Within DFT (r2SCAN), Mg$_{4}$Ca$_{3}$Ge$_{4}$ (space group Immm) is found to have a 4s orbital population per Ge atom (occupied states) of 1.7, an occupied Ge 4s band centre relative to E$_{F}$ of -8.68 eV, a 4p orbital population per Ge atom (occupied states) of 4.3 and an occupied Ge 4p band centre relative to E$_{F}$ of -2.42 eV.

ZrHg$_{3}$S$_{2}$F$_{6}$ (space group P$\bar{3}$m1) was studied in DFT (r2SCAN), where its enthalpy of formation equals -2.28 eV/atom.

Within DFT (r2SCAN), AgPt$_{3}$B (space group Imm2) is found to have a V$_{zz}$(Ag) of 5.01 ×10²¹ V/m², a silver electric field gradient (EFG) asymmetry parameter of 0.84, a V$_{zz}$(B) of -0.30 ×10²¹ V/m², a boron electric field gradient (EFG) asymmetry parameter of 0.34, an absolute value of the nuclear quadrupole coupling constant of boron of 0.295 MHz and a highest zero-field quadrupole resonance frequency of the B nuclei of 0.150 MHz.

Within DFT (r2SCAN), Na$_{3}$GaH$_{2}$P$_{2}$O$_{9}$ (space group C2/m) is found to have a B$_{0}$ of 64 GPa.

Ni$_{9}$MnCr$_{2}$ (space group P4/mmm) was studied in DFT (r2SCAN), where its absolute value of the nuclear quadrupole coupling constant of manganese equals 1.93 MHz and its highest zero-field quadrupole resonance frequency of the Mn nuclei equals 0.580 MHz.

Cu$_{2}$AgSbTe$_{4}$ (space group I$\bar{4}$2m) was studied in r2SCAN+rVV10, where its Ag 4d partial density of states at the Fermi level per eV per Ag atom equals 0.036, its Cu 3d partial density of states at the Fermi level per eV per Cu atom equals 0.082, its Sb 5s partial density of states at the Fermi level per eV per Sb atom equals 0.055, its Sb 5p partial density of states at the Fermi level per eV per Sb atom equals 0.021, its Te 5s partial density of states at the Fermi level per eV per Te atom equals 0.004 and its Te 5p partial density of states at the Fermi level per eV per Te atom equals 0.16.

SnUTe (space group P4/nmm) was studied in r2SCAN+rVV10, where its ε$_{2}$^inter(0.5 eV) equals 48, its ε$_{2}$^inter(0.75 eV) equals 56, its ε$_{2}$^inter(1 eV) equals 23, its ε$_{2}$^inter(1.25 eV) equals 18, its ε$_{2}$^inter(1.5 eV) equals 14 and its ε$_{2}$^inter(2 eV) equals 9.4.

Within DFT (r2SCAN), Sc$_{5}$Si$_{2}$S$_{2}$ (space group Cmce) is found to have a B$_{0}$ of 94 GPa.

Within DFT (r2SCAN), Mg2Rh4InGe (space group P4/mmm) is found to have an intraband plasma frequency of 4.39 eV, an RMS Fermi velocity of 7.11 ×10⁵ m/s, a bulk resistivity × electron mean free path of 21.9 ×10⁻¹⁶ Ω m², a minimum plasma frequency of 4.13 eV, a plasma frequency along the direction where it is highest of 4.52 eV and a ρ$_{0λ}$ along the best axis of 20.7 ×10⁻¹⁶ Ω m².

Within DFT (r2SCAN), MgZrMo$_{3}$O$_{12}$ (magnesium zirconium molybdate) (space group Pna2$_{1}$) is found to have an average Bader volume of Mg of 4.7 Å³, an average Bader volume of Zr of 10.2 Å³, an average Bader volume of Mo of 11.5 Å³ and an average Bader volume of O of 18.7 Å³.

rock-salt YTe (space group Fm-3m) was studied in r2SCAN+rVV10, where its ε′(633 nm) equals -2.4 and its Im(ε) at 633 nm equals 3.0.

Within DFT (r2SCAN), Sn$_{2}$Ni$_{9}$Hf (space group P4/mmm) is found to have a 5p orbital population per Sn atom (occupied states) of 3.0 and an occupied Sn 5p band centre relative to E$_{F}$ of -4.57 eV.

Within DFT (r2SCAN), Al$_{2}$Pt$_{2}$MgSc (space group P$\bar{3}$m1) is found to have an average volume per atom of 16.6 Å^3/atom.

Within DFT (r2SCAN), Mg3IrGa3Ge2 (space group P-62m) is found to have a 4s orbital population per Ge atom (occupied states) of 1.5, an occupied Ge 4s band centre relative to E$_{F}$ of -8.48 eV, a 4p orbital population per Ge atom (occupied states) of 3.5 and an occupied Ge 4p band centre relative to E$_{F}$ of -2.88 eV.

Within hybrid DFT (HSE06), Ni$_{3}$TaS$_{4}$ (space group P$\bar{4}$3m) is found to have a calculated energy band gap of 1.74 eV.

ZnIr$_{6}$Rh$_{5}$ (space group Immm) was studied in DFT (r2SCAN), where its intraband plasma frequency equals 4.28 eV, its RMS Fermi velocity equals 3.00 ×10⁵ m/s, its bulk resistivity × electron mean free path equals 8.99 ×10⁻¹⁶ Ω m², its minimum plasma frequency equals 3.56 eV, its plasma frequency along the direction where it is highest equals 4.68 eV and its ρ$_{0λ}$ along the best axis equals 7.64 ×10⁻¹⁶ Ω m².